First-principles data

1. a-Hf2Si2O5N2, reaction Hf-N + HF → Hf-F + H-N of one molecule with one Hf-N bond, 3-bond average, typical sites: r2SCAN+rVV10 (remark: this method missed its lab check on reaction energies; a learned potential made the glass; the search is unsure in glasses with a metal; many such bonds gave no path; at some sites the attacked bond doesn't fully break) reaction energy (from the free gas and the empty glass, negative if favourable) -0.72 eV
2. Langmuir–Hinshelwood step H2* + Cl* → HCl* + H* on the (110) surface of Mo precovered with 5.3 Cl per nm², supercell area of 1.12 nm²: RPBE//rev-vdW-DF2 (remark: not checked against measurements; the layer rearranges into a higher form than its reference, and a lower one may exist; an adsorbed state may be short-lived) reaction energy (each species adsorbed separately) 0.68 eV